Calculated properties

GGA-PBEsol run on BAl3N3P [Amm2] (remark: without LO-TO splitting) finished: highest optical phonon frequency at Γ = 806 cm⁻¹
GGA-PBEsol run on Be2CdHgS4 [I-4] (remark: without LO-TO splitting) finished: highest optical phonon frequency at Γ = 542 cm⁻¹
PET-OMAD-S (machine-learned potential) run on orthorhombic W3Ta8Mo [#71], at 4 GPa (remark: without LO-TO splitting) finished: highest optical phonon frequency at Γ = 221 cm⁻¹
r2SCAN+D3(BJ) run on trigonal W2S3Te [#156], +1% [11-20] uniaxial strain (remark: without LO-TO splitting) finished: highest optical phonon frequency at Γ = 425 cm⁻¹
r²SCAN run on tetragonal Sr2In2O5 [#121] (remark: without LO-TO splitting) finished: highest optical phonon frequency at Γ = 664 cm⁻¹
GGA-PBEsol run on trigonal MgZn3Se4 [#156] (remark: without LO-TO splitting) finished: highest optical phonon frequency at Γ = 316 cm⁻¹
r²SCAN run on orthorhombic Li5AgCu4 [#65] (remark: without LO-TO splitting) finished: highest optical phonon frequency at Γ = 446 cm⁻¹
GGA-PBEsol run on rhombohedral InGa3AlN5 [#160] (remark: without LO-TO splitting) finished: highest optical phonon frequency at Γ = 763 cm⁻¹
GGA-PBEsol run on rhombohedral lanthanum(III) telluride [#167] (remark: without LO-TO splitting) finished: highest optical phonon frequency at Γ = 137 cm⁻¹
GGA-PBEsol run on orthorhombic Y2IrSi [#38], +1% [001] uniaxial strain (remark: without LO-TO splitting) finished: highest optical phonon frequency at Γ = 331 cm⁻¹
PET-OMat-S (machine-learned potential) run on rhombohedral Ta3Nb2 [#166] (remark: without LO-TO splitting) finished: highest optical phonon frequency at Γ = 186 cm⁻¹
optB88-vdW run on trigonal TiTaN2 [#164] (remark: without LO-TO splitting) finished: highest optical phonon frequency at Γ = 511 cm⁻¹
PET-MAD-S 1.6 (machine-learned potential) run on rhombohedral Al5P3AsSb [#160] (remark: without LO-TO splitting) finished: highest optical phonon frequency at Γ = 458 cm⁻¹
r²SCAN run on orthorhombic SrCa2Ga4 [#71], +1.2% (001) biaxial strain (remark: doubtful: the k-mesh, or the interpolation on it, may be too coarse; without LO-TO splitting) finished: highest optical phonon frequency at Γ = 204 cm⁻¹
SevenNet-l3i5 (machine-learned potential) run on Au3Hg2In3Te8 [P-4], on the lattice of Ag3Hg2In3Te8 (remark: without LO-TO splitting) finished: highest optical phonon frequency at Γ = 150 cm⁻¹
PET-OMat-S (machine-learned potential) run on monoclinic VAs4 [#15] (remark: without LO-TO splitting) finished: highest optical phonon frequency at Γ = 279 cm⁻¹